Q: What does SevenNet-0 (machine-learned potential) give for AgICl6 [Fm-3m]?
A: The bulk modulus K is 27 GPa.

Task: estimate the PBEsol result for potassium monoxide (K2O) [No. 62].
Answer: bulk modulus K 26 GPa